Simulation summary

LuZnGa3 (space group I4mm) was studied in HSE, where its density of states within about 0.2 eV of the Fermi level equals 0.232 states/eV per atom.